Computed values

| compound | space group | case | functional | result |
|---|---|---|---|---|
| AuCuBa2O4 | P4/mmm | under biaxial strain of -2% in the (100) plane | SevenNet-0 (machine-learned potential) | strain energy per atom 6.010 meV per atom; average of the two in-plane principal stresses (tension taken as positive) -2.719 GPa |
| B4PAs2Sb | Pmm2 | ε_biax = +1% in the (100) plane, all other strains zero | PET-OMat-S (machine-learned potential) | strain energy per atom 2.839 meV per atom; average of the two in-plane principal stresses (tension taken as positive) 3.110 GPa |
| GaIn3N4 | I-42m | under biaxial strain of +3% in the (001) plane | PET-MAD-S 1.6 (machine-learned potential) | strain energy per atom 11.76 meV per atom; average of the two in-plane principal stresses (tension taken as positive) 4.212 GPa |
| wurtzite ZnS | - | shear strain of +2.25% between the [0001] and [1-100] directions | SG4 | strain energy per atom 0.832 meV per atom; shear stress component 0.612 GPa |
| FeLiF6 | R-3 | shear strain of +5.4% between the [0001] and [11-20] directions | PET-OMat-S (machine-learned potential) | strain energy per atom 2.094 meV per atom; shear stress component 1.022 GPa |
| Bi2Te2O7 | C2/m | -2% strain applied along the [100] axis | PBEsol | strain energy per atom 2.211 meV per atom; uniaxial stress (tension positive) -2.098 GPa |
| CaBaF2 | R-3m | -0.8% strain applied along the [11-20] axis | r²SCAN | strain energy per atom 0.238 meV per atom; uniaxial stress (tension positive) -0.351 GPa |
| SiTe2 | Ibam | under biaxial strain of -1.5% in the (001) plane | r2SCAN+D3(BJ) | strain energy per atom 1.346 meV per atom; average of the two in-plane principal stresses (tension taken as positive) -0.436 GPa |
| HfMoSi2C4 | P3m1 | -2% biaxial strain in the (0001) plane | PBEsol | strain energy per atom 12.26 meV per atom; average of the two in-plane principal stresses (tension taken as positive) -8.123 GPa |
| diamond (C) | - | shear strain of +1.12% between the [001] and [110] directions | LDA | strain energy per atom 1.280 meV per atom; shear stress component 6.647 GPa |
| Tl3YAc2Te6 | C2/m | ε_biax = +2% in the (010) plane, all other strains zero | r²SCAN | strain energy per atom 6.330 meV per atom; average of the two in-plane principal stresses (tension taken as positive) 1.242 GPa |
| GeBi2Te4 | R-3m | -1.5% strain applied along the [0001] axis | LDA | strain energy per atom 0.982 meV per atom; uniaxial stress (tension positive) -0.668 GPa |